Simulation summary

According to r2SCAN, Rb2Sn2O3 (R-3m, no. 166) has a shear modulus of 23 GPa and a Young's modulus of elasticity of 54 GPa.

According to r2SCAN+rVV10, PtTe3 (Ia-3d) has a shear modulus of 32 GPa and a Young's modulus of elasticity of 84 GPa.

In the lab, AgI (wurtzite, P63mc) shows a shear modulus of 4.39 GPa (298 K, Hill average of measured single-crystal constants, ultrasonic pulse). In the lab, AgI (β, P63mc) shows a Young's modulus of 12 GPa. At the r2SCAN+D4 level, silver iodide (P3221, no. 154) shows a shear modulus of 8 GPa and a Young's modulus of elasticity of 20 GPa.

According to r2SCAN, Ni3InGa2 (P-3m1, no. 164) has a shear modulus of 53 GPa and a Young's modulus of elasticity of 141 GPa.